DFT results

Pd-for-Ni substitution in amorphous Ni$_{55}$W$_{45}$, site-averaged by PBEsol on r2SCAN geometries (remark: the same calculation in r2SCAN missed its lab check; a learned potential made the glass; some hops end in hardly any well; only 2 sites gave a value; sites were chosen for an easy hop of the host's atom) → activation energy of the vacancy hop relative to Ni's own (barrier difference less binding) -0.08 eV
Be-for-Ni substitution in amorphous Ni$_{50}$Zr$_{50}$, site-averaged by PBEsol on r2SCAN geometries (remark: the same calculation in r2SCAN missed its lab check; a learned potential made the glass; only 2 sites gave a value; sites were chosen for an easy hop of the host's atom) → activation energy of the vacancy hop relative to Ni's own (barrier difference less binding) 0.14 eV